Calculated properties

TaWCo<sub>3</sub>Al<sub>3</sub> in Pmm2, orthorhombic | PBEsol+DMFT | long-time d-shell moment in the paramagnet (maximum over sites): 0.485 μB | max. d-shell μ<sub>inst</sub>: 1.528 μB | quasiparticle mass enhancement: 1.449
TaMo in C2/m, monoclinic | PBEsol+DMFT | long-time d-shell moment in the paramagnet (maximum over sites): 0.053 μB | max. d-shell μ<sub>inst</sub>: 1.733 μB | quasiparticle mass enhancement: 1.041
MnPtCo<sub>3</sub>Ni<sub>3</sub> in Amm2, orthorhombic | PBEsol+DMFT | long-time d-shell moment in the paramagnet (maximum over sites): 3.272 μB | max. d-shell μ<sub>inst</sub>: 3.500 μB
MnRuSi2 in P21 | PBEsol+DMFT | long-time d-shell moment in the paramagnet (maximum over sites): 0.749 μB | max. d-shell μ<sub>inst</sub>: 1.988 μB | quasiparticle mass enhancement: 1.695
BaPdS<sub>2</sub>O in Cmcm, orthorhombic | PBEsol+DMFT | long-time d-shell moment in the paramagnet (maximum over sites): 0.132 μB | max. d-shell μ<sub>inst</sub>: 0.964 μB | quasiparticle mass enhancement: 1.099
FeCo<sub>3</sub>Au<sub>3</sub> in R3m, rhombohedral | PBEsol+DMFT | long-time d-shell moment in the paramagnet (maximum over sites): 2.432 μB | max. d-shell μ<sub>inst</sub>: 2.695 μB
Ti<sub>4</sub>Ru<sub>2</sub>Fe<sub>4</sub>Ir<sub>2</sub>Zn<sub>3</sub>Ga in Fmm2, orthorhombic, at 6 GPa | PBEsol+DMFT | long-time d-shell moment in the paramagnet (maximum over sites): 1.384 μB | max. d-shell μ<sub>inst</sub>: 2.107 μB | quasiparticle mass enhancement: 1.957
CoPt<sub>3</sub>Fe<sub>4</sub> in C2/m, monoclinic | PBEsol+DMFT | long-time d-shell moment in the paramagnet (maximum over sites): 2.578 μB | max. d-shell μ<sub>inst</sub>: 2.799 μB
CoN in F-43m, cubic, -1% biaxial strain in the (110) plane | PBEsol+DMFT | long-time d-shell moment in the paramagnet (maximum over sites): 0.283 μB | max. d-shell μ<sub>inst</sub>: 1.642 μB | quasiparticle mass enhancement: 1.466
Cr<sub>8</sub>Co<sub>6</sub>PdPt in P2/m, monoclinic | PBEsol+DMFT | long-time d-shell moment in the paramagnet (maximum over sites): 3.333 μB | max. d-shell μ<sub>inst</sub>: 3.635 μB
AlNb<sub>3</sub> in Immm, orthorhombic | PBEsol+DMFT | long-time d-shell moment in the paramagnet (maximum over sites): 0.138 μB | max. d-shell μ<sub>inst</sub>: 1.737 μB | quasiparticle mass enhancement: 1.113
NbWPt<sub>6</sub> in P4/mmm, tetragonal | PBEsol+DMFT | long-time d-shell moment in the paramagnet (maximum over sites): 0.364 μB | max. d-shell μ<sub>inst</sub>: 1.743 μB | quasiparticle mass enhancement: 1.078
CrSn<sub>2</sub> in P6<sub>2</sub>22, hexagonal | PBEsol+DMFT | long-time d-shell moment in the paramagnet (maximum over sites): 3.290 μB | max. d-shell μ<sub>inst</sub>: 3.599 μB
Ba3FeTa2O9 in P-3m1, +1.5% biaxial strain in the (0001) plane | PBEsol+DMFT | long-time d-shell moment in the paramagnet (maximum over sites): 3.850 μB | max. d-shell μ<sub>inst</sub>: 3.873 μB
ordered Zr<sub>0.8</sub>Ti<sub>0.2</sub>O in C2/m, monoclinic | PBEsol+DMFT | long-time d-shell moment in the paramagnet (maximum over sites): 0.116 μB | max. d-shell μ<sub>inst</sub>: 1.431 μB | quasiparticle mass enhancement: 1.065
Fe3Al in Fm-3m, -1.2% uniaxial strain along [111] | PBEsol+DMFT | long-time d-shell moment in the paramagnet (maximum over sites): 2.198 μB | max. d-shell μ<sub>inst</sub>: 2.529 μB